DFT results

With optB88-vdW, we obtain for Ba2 O5 Si1 Sr1 in I4/mcm (remark: doubtful: it includes the strain energy of another functional's geometry) a mixing energy relative to Ba3SiO5 and Sr3SiO5 in the I4/mcm structure of 56.43 meV atom⁻¹.